{"compound": "Li₆NbAsO₈", "space_group": "P2, no. 3", "method": "vdW-DF-C09", "volume [Å³ per atom]": 9.1}